First-principles data

bare Pd(111), C atom (bonded to 3 F and C; one of 2 alike) of intact adsorbed hexafluoroacetylacetone (enol), coverage 0.95 per nm² by r2SCAN ΔSCF on r2SCAN+rVV10 geometries (remark: its lab check passed, but had no case like this) => core-level C 1s binding energy (from the Fermi level, calibrated to one measured line) 291.16 eV
zinc-blende ZnS, Ge on the Zn site (Ge(Zn)) by DFT-HSE06 (remark: a charge may not be stable; the host's gap may be too narrow) => transition level above valence band (+2/+1) 1.61 eV, transition level below conduction band (+2/+1) 1.77 eV, transition level above valence band (+1/0) 1.72 eV, transition level below conduction band (+1/0) 1.66 eV
a-InGaZnO (In:Ga:Zn = 2:3:1), O atom (bonded to 1 In, 2 Ga and 1 Zn; 3.25 Å from the defect) at interstitial H (charge -1; as a hydroxyl; nearest metals Ga at 2.4 Å, Ga at 2.5 Å, In at 2.6 Å, Ga at 2.7 Å and In at 2.9 Å) by DFT-r2SCAN (remark: such values missed their lab check; a learned potential made the glass; it may ionize in a larger cell; metals trap two of the electrons, and in HSE06 such forms are almost never as stable as charge +1) => quadrupole coupling C_Q of ¹⁷O 1.46 MHz, field-gradient asymmetry η 0.53
O vacancy with added S near the amorphous SiO2/amorphous InGaZnO4 interface, 0.3 Å into the amorphous SiO2 from interface 1 by DFT-HSE06 (remark: one site in one model; not checked against measurements) => binding energy (positive if bound) relative to a free S atom (charge +1 before and after) 2.70 eV, binding energy (positive if bound) relative to a free S atom (charge 0 before and after) 4.15 eV
clean Ta-terminated θ-TaN(0001), ordered monolayer of the carboxylic acid C19H38O2 (R-COOH → RCOO* + ½ H2, R = octadecyl) by r2SCAN+rVV10 on rev-vdW-DF2 geometries (remark: not checked against measurements; the uncoated surface has a lower, rebuilt form; a small difference, which magnifies errors; at one density or more, a carboxylate has bent over, and binds through its carbon too) => reaction energy per added molecule (on going from 4.48 to 5.38 per nm², negative if favourable) -2.2 eV
Ge(100)-(2×1):H,OH with one of each on every dimer and all OH along the same edge of the row, C atom (in C9H21O3Ti; bonded to H, O and 2 C; one of 3 alike) of the adsorbed product of the step O-H* + Ti(OiPr)4 → O-Ti(OiPr)3* + iPrOH, coverage 0.78 per nm² by PBEsol ΔSCF on r2SCAN+rVV10 geometries (remark: its lab check passed, but had no case like this; the product may have lower forms) => core-level C 1s binding energy (from the vacuum level of the adsorbate-free surface, calibrated to one measured line) 291.27 eV
alpha-cristobalite SiO2 (101) surface carrying 4.9 × 10¹⁴ single silanols/cm², band of the antisymmetric deformation of SiH3 bonded to O (2 modes per cell) at the reacting site after the step O-H* + SiH3(NiPr2) → O-SiH3* + HNiPr2, 1.6 nm² cell by r2SCAN+rVV10 (remark: not checked against measurements; the product may have lower forms) => infrared intensity (per cell, field normal to the surface) 8.6 km/mol
short-circuited IrO2(100)/Pca2_1-Hf0.5Zr0.5O2(001)/IrO2(100) heterostructure with each electrode terminated by its O plane, 8 cation planes thick, ordered alloy, rutile IrO2 strained to fit the film, abrupt single-domain model, polarization counted from cubic fluorite, with 1/2 N added for each outermost cation at its top interface, polarized toward the top interface, at the interface that the polarization points toward by r2SCAN+rVV10 (remark: not checked against measurements; the film reconstructed here) => areal density of contacts from the film's O to the electrode's Ir 6.3 per nm², shortest length of contacts from the film's O to the electrode's Ir 1.98 Å, mean length of contacts from the film's O to the electrode's Ir 2.01 Å, areal density of contacts from the film's Zr to the electrode's O 5.0 per nm², shortest length of contacts from the film's Zr to the electrode's O 2.14 Å, mean length of contacts from the film's Zr to the electrode's O 2.45 Å
vapor-phase conversion of RuCl4 and SiH2I2 into RuCl3I and SiH2ClI by exchange of ligands by r2SCAN-D4//ωB97X-D3(BJ) (remark: not checked against measurements; a ground state's spin is unsure) => reaction enthalpy at 298 K -51.9 kJ/mol
Nb (Im-3m, #229), vacancy-mediated migration of K, on Nb's site, paired with a vacancy of Nb by DFT-r2SCAN => Bader charge of K (in the lowest state) 0.50 e, magnetic moment of K (in the lowest state) 0 μB, relaxation volume (in the lowest state) 3.0 Å³, shortest K-Nb distance (in the lowest state) 2.96 Å
alpha-AlF3 (01-12), 6-fold coordinated site, ligand transfer F* + AlH(CH3)2 → H* + AlF(CH3)2, which hands H to a top Al atom (originally bonded to 6 F), 1.92 nm² cell by transition-state theory on rev-vdW-DF2//r2SCAN+rVV10 (remark: r2SCAN+rVV10 missed its lab check on barriers; a higher saddle may lie on the way; a lower path may exist; the products lie above the transition state) => log10 of the rate constant of crossing the barrier in s⁻¹ (from the start of the path, 150 °C) 1.3, log10 of the rate constant of crossing the barrier in s⁻¹ (from the start of the path, 250 °C) 3.6, log10 of the rate constant of crossing the barrier in s⁻¹ (from the start of the path, 350 °C) 5.2
the gas-phase protolysis IrH(PF3)4 + HCl → IrCl(PF3)4 + H2 by transition-state theory with Eckart tunneling on ωB97M-V//ωB97X-D3(BJ) (remark: this method missed its lab check on rates; a lower saddle may exist) => log10 of the reaction probability per collision (100 °C, high-pressure limit) -29.5, log10 of the reaction probability per collision (200 °C, high-pressure limit) -24.0, log10 of the reaction probability per collision (300 °C, high-pressure limit) -20.5, log10 of the reaction probability per collision (400 °C, high-pressure limit) -17.9
freestanding (110)-oriented monoclinic Hf0.5Zr0.5O2 (P21/c) thin film with a thickness of 8 cation layers, Hf and Zr in alternate planes, with 1 HCl taken up on each face per 38 Å² cell by LDA on r2SCAN+rVV10 geometries (remark: not checked against measurements) => surface energy (mean of both faces, relative to the crystal and free HCl at 0 K) 0.62 J/m², energy relative to the bulk monoclinic (P21/c) phase and free HCl at 0 K 183.9 meV per cation, energy of the crystal that it was cut from relative to the bulk monoclinic (P21/c) phase 0.3 meV per cation, energy change from the bare film (per HCl taken up, negative if favorable) -2.439 eV
decomposition of adsorbed Ru(cyclo[CCHCHCHCHCH]) to an adsorbed ruthenium atom and adsorbed cyclo[CCHCHCHCHCH] on the RuAl(110) surface terminated by both aluminum and ruthenium by rev-vdW-DF2 (remark: this method missed its lab check; an adsorbate's ring lies on the surface, and has nearly left its metal; the saddle has no imaginary mode on a rigid slab) => activation barrier from the adsorbed reactant 1.39 eV
TiN (Fm-3m, #225), free-standing (100) slab, 1.06 nm thick,, 5 atomic layers, with 5.6 F atoms/nm² adsorbed in an ordered layer on the top face by RPBE on rescaled r2SCAN geometries (remark: this method missed its lab check on elements' work functions) => work function (mean of the top and bottom faces) 4.08 eV
aqueous conversion of [Bi(C6H6O7)(H2O)5]⁺ (distorted dodecahedral, singlet, ligand bound by 1 alcohol OH and 2 carboxyl O, protonated at carboxyl O and coordinated alcohol O) to [Bi(C6H6O7)(H2O)3]⁺ (pentagonal pyramidal, singlet, ligand bound by 1 alcohol OH and 2 carboxyl O, protonated at carboxyl O and coordinated alcohol O), balanced by liquid water; ligand, in any protonation state: citrate by ωB97M-V/SMD//B3LYP-D4 with no outer waters (remark: not checked against measurements) => standard Gibbs energy change at 25 °C -2.7 kJ/mol
clean m-ZrO2(-111), O atom (bonded to 2 H, and to Zr of the surface; donating an H bond to O) of intact adsorbed H2O, coverage 0.75 per nm² by HSE06 ΔSCF on r2SCAN+rVV10 geometries (remark: its lab check passed, but had no case like this; at best metastable, as a reacted form is lower) => core-level O 1s binding energy (from the vacuum level of the adsorbate-free surface, calibrated to one measured line) 538.21 eV, core-level O 1s binding-energy shift (relative to the substrate's own line) 3.03 eV
SiH3CH2CHCH2 adsorbed on CoSi2(110) exposing both Co and Si atoms by rev-vdW-DF2 => zero-point energy change on adsorption 0.04 eV, net Bader charge on the adsorbate -1.16 e, work function change on adsorption (one adsorbate per 1.21 nm²) -0.16 eV, highest harmonic wavenumber of the adsorbate 2956 cm-1
Bi_6 on hydroxylated monoclinic HfO2(-111) (2.3 terminal, 2.3 bridging OH per nm²), unreacted with the surface by HSE06+D3(BJ)//r2SCAN+rVV10 (remark: the same calculation in r2SCAN+rVV10 missed its lab check) => energy of the heaped or upright form less the flat-lying form -1.35 eV
ScN (Fm-3m, #225), in tension along [110], other stresses relaxed by DFT-r2SCAN => stiffness of the softest long-wavelength acoustic wave (at 5% tensile strain) 100.1 GPa
Mo(110) with no preadsorbed species, band of the C-H stretch of CH2 bonded to three Mo (the higher in wavenumber of 2 such; one mode per cell) at the reacting site after the step Me* → CH2* + H* (earlier: Me is adsorbed alone), 1.1 nm² cell by DFT-PBEsol (remark: the product may have lower forms) => mean length of the stretching bonds 1.107 Å
rutile SnO2 (P42/mnm), Al on Sn's site next to Sb on Sn's site, charge +1, spin 1/2, about C1 symmetry, nucleus: Al with 6 O at 1.85 to 2.12 Å, part of the defect, 2.12 Å from the atom with the most spin by DFT-HSE06 (remark: the isotropic part lacks core polarization) => isotropic ²⁷Al hyperfine coupling a -12.0 MHz, axial ²⁷Al hyperfine coupling b (A∥ = a + 2b) 0.92 MHz
bare (0001)-oriented cobalt surface, adsorbed product of the step BH3 → BH2* + H*, coverage 1.19 per nm² by r2SCAN on r2SCAN+rVV10 geometries (remark: the product may have lower forms) => work function with the adsorbate 4.97 eV
gas-phase abstraction pathway from CuCl + GeH3 to Cu + GeH3Cl by PBE0-D3(BJ)//ωB97X-D3(BJ) (remark: the same calculation in ωB97M-V missed its lab check on activation energies) => activation enthalpy at 298 K (from separated reactants, doublet path) -50.2 kJ/mol
Ag_i in amorphous GeSe2, mean over cells' lowest sites by DFT-r2SCAN (remark: not checked against measurements; a learned potential made the glass; the guest binds to a flaw of the glass in some cells; a charge between them is left out, as it didn't stay on the guest) => transition level above valence band (+1/-1) 0.47 eV
amorphous HfAl2O5, one N2 molecule, at one cell's bottleneck, in a ring of 3 Al, 2 Hf and 5 O atoms, centred 1.62 Å from the nearest atom of the undisturbed glass, closest contact N to O 2.20 Å by rev-vdW-DF2 on r2SCAN+rVV10 geometries (remark: not checked against measurements; a learned potential made the glass; bonds of the glass change; for the intact gas, which may also react with the glass) => barrier to permeation (highest point of the easiest path through the glass, relative to the free gas) 4.57 eV, barrier to diffusion (highest point of the easiest path through the glass, relative to the lowest site) 3.68 eV
wurtzite GaN with Li on 8.33% of the cation sites and Zr on 16.7% of the cation sites, stress-free, one quasi-random Ga36Zr8Li4N48 cell by HSE06 on r2SCAN+rVV10 geometries (remark: this method missed its lab check) => calculated band gap (counting any defect levels) 2.37 eV
initial intermediate in the aqueous NH3-mediated hydrolysis of the Si-N linkage in Si(NH2)2F-N(SiH3)2 (a molecular model of silicon nitride), 3 further explicit waters, etchant at 1 mol/L, associative path; at this point: adduct by ωB97M-V/SMD//B3LYP-D4 => Si-N Wiberg bond order (bond to the leaving group) 0.69, intrinsic atomic orbital charge on the central Si 1.78 e, intrinsic atomic orbital charge on the leaving N -1.33 e, Si-O Wiberg bond order (new bond) 0.39
a-Si3N4 surface at coverages of 4.3 nm⁻² for NH2 and 4.3 nm⁻² for NH, etch step (*N)3Si(NH2) + HF(g) + HF(g) → (*N)3SiF + HF(g) + NH3(g) (HF replacing NH2, with a second HF as the proton's relay), at the Si that starts bonded to N at 1.72, N at 1.75, N at 1.77 and N at 1.77 Å, whose 1.72 Å bond breaks, 1.16 nm² cell by RPBE//r2SCAN+rVV10 (remark: r2SCAN+rVV10 missed its lab check on barriers; a higher saddle may lie on the way; a proton is already shared or passed in the adsorbed state; its edge-sharing tetrahedra may be unusually reactive; one patch of a glass that a learned potential made; one site of one small amorphous model; the saddle covers only a later part of the step; the surface is metastable, as it has a lower form) => activation barrier (from the adsorbed state) 1.20 eV
BaSnO3 (Pm-3m), cubic perovskite structure, in tension along [111], other stresses relaxed by DFT-r2SCAN => transverse strain (perpendicular to the load and to [1-10], at 1% tensile strain) -0.2 %, transverse strain (perpendicular to the load and to [1-10], at 2.5% tensile strain) -0.6 %, transverse strain (perpendicular to the load and to [1-10], at 5% tensile strain) -1.1 %, transverse strain (perpendicular to the load and to [1-10], at 7.5% tensile strain) -1.5 %, transverse strain (perpendicular to the load and to [1-10], at 10% tensile strain) -1.9 %
luzonite-type Ga0.75Al0.25As, Na on the Ga site (Na(Ga)), an ordered alloy, in the growth that favours it most, with chemical potentials relative to the elements of -0.85 eV for Na and -0.72 eV for Ga by r2SCAN with HSE06 band edges (remark: not checked against measurements) => formation energy with Fermi level at valence band top (charge 0) 2.69 eV, formation energy with Fermi level at valence band top (charge -1) 3.06 eV, formation energy with Fermi level at valence band top (charge -2) 3.72 eV, formation energy with Fermi level in mid gap 2.05 eV
corundum (Al2O3), vanadium on the Al site, charge -1, spin 3/2, about C3 symmetry, nucleus: Al with 6 O at 1.88 to 1.96 Å, 2.63 Å from the atom with the most spin by r2SCAN on HSE06 geometries (remark: the isotropic part lacks core polarization) => isotropic ²⁷Al hyperfine coupling a -1.89 MHz, axial ²⁷Al hyperfine coupling b (A∥ = a + 2b) 0.99 MHz